Simulation summary

At the r2SCAN meta-GGA level, Ag$_2$HgGeTe$_2$Se$_2$ (C2) shows a mean distance from Te to its 4 nearest neighbours of 2.755 Å.